DFT results

## O vacancy near the amorphous HfO2/amorphous InGa3Zn2O8 interface, 5.8 Å into the amorphous HfO2 from interface 1, total charge +2, reaction: H in the O vacancy + H on a nearby anion → the vacancy + H2
r²SCAN + harmonic transition-state theory results
remark: one path at one site in one model; only H's modes are counted; no tunnelling; not checked against measurements
forward kinetic isotope effect, kH/kD, at 125 °C: 3.3
forward kinetic isotope effect, kH/kD, at 400 °C: 2.2
reverse H/D kinetic isotope effect at 125 °C: 2.7
reverse H/D kinetic isotope effect at 400 °C: 2.2

## β-Si3N4(0001) with 6.0 NH2/nm² and 6.0 NH/nm², band of the N-H stretch of hydrogen-bonded NH2 bonded to two Si (the higher in wavenumber of 2 such; one mode per cell) at the reacting site after the step N-H* + MoF6 → N-MoF5* + HF, slab model with a cell area of 1.5 nm²
rev-vdW-DF2 results
remark: not checked against measurements; the product may have lower forms
IR intensity per cell from the dynamic dipole normal to the surface: 140 km/mol

## non-crystalline MgAl2O4, reaction Al-O + H2O → Al-OH + H-O of one molecule with one Al-O bond, at a typical 1.78 Å bond making Al–O–Al angles of 112° and 117°, target Al bonded to 4 O, leaving O to 3 Al
r²SCAN+rVV10 results
remark: a learned potential made the glass; the attacked bond doesn't fully break; a higher saddle may lie on the way
theoretical band gap Eg at Γ for the transition structure: 3.99 eV

## first activated complex formed as H2SO4 splits the titanium–oxygen bond of Ti(OH)3-OTi(OH)3 (a cluster mimicking TiO2) in aqueous solution, 3 further explicit waters, etchant at 1 mol/L, its parts already together, a path on which the metal first binds the new group; at this point: Ti-O forms
B3LYP-D4/C-PCM results
Ti–O(leaving group) distance: 1.931 angstrom
magnitude of the imaginary frequency ν‡: 31 cm-1
r(Ti–O, forming): 3.048 angstrom
angle between the forming bond and the leaving-group bond: 75 °

## bare Mo(110), surface Mo atom (bonded to H and 10 Mo, and to C of the adsorbate; level with the adsorbate-free surface's top heavy atom) beside reacted AlEt3 (split into C4H10Al (on Mo) and C2H5 (on Mo)), coverage 0.89 per nm²
r²SCAN ΔSCF on r²SCAN+rVV10 geometries results
remark: its lab check passed, but had no case like this; other products may be lower
Mo 3d5/2 binding energy (referenced to the Fermi level, calibrated to one measured line): 227.76 eV
ΔBE(Mo 3d5/2) vs. the substrate peak: -0.14 eV
initial-state component of the Mo 3d5/2 binding energy shift with respect to the substrate line: 0.01 eV
screening component of the substrate-referenced molybdenum 3d5/2 binding-energy shift: -0.15 eV

## the gas-phase dissociative electron attachment e⁻ + GeCl2(OtBu) → GeCl(OtBu)⁻ + Cl
PBE0-D3(BJ)//ωB97X-D3(BJ) results
remark: not checked against measurements
thermochemical threshold at 0 K: 1.14 eV

## the gas-phase dissociative electron attachment e⁻ + WHF5 → WHF4⁻ + F
r²SCAN-D4//ωB97X-D3(BJ) results
remark: not checked against measurements
thermochemical threshold at 0 K: 2.60 eV

## w-Al0.67Sc0.33N:Ga with Ga at 16.7% of cation sites, (0001) film, εxx = εyy = -2%, single SQS cell (Al24Sc16Ga8N48)
r²SCAN+rVV10 results
effective coordination number of N: 3.8
d_mean(N), bond length: 1.941 angstrom

## Ti(CH3CH(CH2)CH3)F3 adsorbed on Al3Ti(110) terminated by a layer of Al atoms
optB88-vdW//rev-vdW-DF2 results
remark: the same calculation in rev-vdW-DF2 missed its lab check
formation energy ΔEf with respect to solid titanium and gaseous CH4, HF and H2: -4.38 eV

## gaseous SiF2ClBr, name: bromochlorodifluorosilane
binary-encounter-Bethe (BEB) theory on Hartree-Fock orbitals with an ωB97M-V threshold results
remark: not checked against measurements
electron-impact TICS at 12 eV: 0.0344 Å²
electron-impact TICS at 15 eV: 0.796 Å²
electron-impact TICS at 20 eV: 2.79 Å²
electron-impact TICS at 30 eV: 6.13 Å²
electron-impact TICS at 50 eV: 9.16 Å²
electron-impact TICS at 70 eV: 10.0 Å²

## clean (111) facet of Cu2O, ordered monolayer of the thiol C6H5F9S (R-SH → RS* + H*, R = 1H,1H,2H,2H-perfluorohexyl, H* on a surface anion), coverage 2.15 molecules nm⁻², 2 per surface cell
r²SCAN+rVV10 on rev-vdW-DF2 geometries results
remark: this kind of calculation missed its lab check; such changes were mostly too negative; a non-stoichiometric surface may be more stable; includes a rearrangement of the surface
ΔWF upon coating (vacuum-level offset, band bending not included): -0.23 eV

## otherwise H-covered Si(001)-2×1, with its top three layers of Ge, reaction Cl* + H* → HCl(g) (recombinative desorption) with one atom from each of two neighbouring top atoms that aren't dimerised (GeH-Cl and GeH-H), 2.36 nm² simulation cell
rev-vdW-DF2//r²SCAN+rVV10 results
remark: not checked against measurements
overall reaction energy, products separated: 0.44 eV
reaction energy with products still adsorbed: 0.30 eV
E_des of the gaseous product: 0.14 eV

## polar orthorhombic HfO2 (space group 29) with cation-site In at 18.8% and compensating O vacancies on 4.69% of the O sublattice, cell and ions relaxed to zero stress, single Hf26In6O61 SQS cell
LDA results
remark: not checked against measurements; the polar phase is strongly distorted
mean electronic dielectric constant: 5.06

## amorphous oxide with a metal composition of In:Ga:Zn = 1:2:1, O atom (bonded to 2 Ga and 1 Zn; 3.54 Å from the defect) at an O vacancy holding one H (charge +1; as H on metal; the missing O was bonded to 1 In, 1 Ga and 1 Zn; nearest metals Ga at 1.8 Å, In at 2.1 Å, Zn at 2.5 Å, Ga at 2.8 Å and Zn at 3.4 Å)
r2SCAN results
remark: not checked against measurements; a learned potential made the glass; without the cell's charged background, about 0.2 eV higher per unit of positive charge; with the core hole its sign may differ
initial-state contribution to the O 1s binding energy shift from the average over O atoms in the defect-free film: 0.26 eV
O 1s binding energy shift without final-state effects, relative to the same atom in the absence of the defect: 0.10 eV

## hafnon (HfSiO4), vacancy–H complex (V_Si–H_i), charge -3, C1 but nearly Cs symmetry, local vibrational mode: the only one, mainly a stretch of O-H
PBEsol at r²SCAN's lattice results
ω_harm: 3060 cm-1

## N3≡Ga• dangling bond near the SiO2/Al0.25Ga0.75N polar-face interfaces, 0.6 Å into the Al0.25Ga0.75N from interface 1, the metal face, (0001), of Al0.25Ga0.75N against SiO2, total charge 0, reaction: among the atoms of Ga• + HF, a step that breaks O-H and forms O-H
HISS results
remark: one path at one site in one model; the reactants have a lower arrangement; not checked against measurements
energy of the final state relative to the initial state: 0.42 eV